Simulation summary

[RPBE at r²SCAN's lattice] cubic BAs (F-43m), C_{As} center, defect with full tetrahedral symmetry, q = -1: ⟨d(C–B)⟩ (defect C, 4 neighbors, 64-site cell, 1 k-point) = 1.723 angstrom